Simulation summary

Rb2RuAs2 (Fd-3m)
functional: r²SCAN
theoretical band gap: 0.00 eV

tetragonal InAlSb2 (I-42d)
functional: HSE
theoretical band gap: 1.33 eV

monoclinic In8Te12S3 (C2/c)
functional: HSE
theoretical band gap: 1.64 eV

monoclinic Cs2Cd5SnSe8 (Cc)
functional: HSE
theoretical band gap: 1.89 eV

tetragonal TiFeRhAl (P4/nmm)
functional: HSE
theoretical band gap: 0.00 eV

BeSiN2 (Pmc21)
functional: HSE
theoretical band gap: 6.39 eV

Ni2Zr3S6 (P31m)
functional: HSE
theoretical band gap: 0.73 eV

triclinic Ge7As7P24 (P-1)
functional: HSE
theoretical band gap: 0.66 eV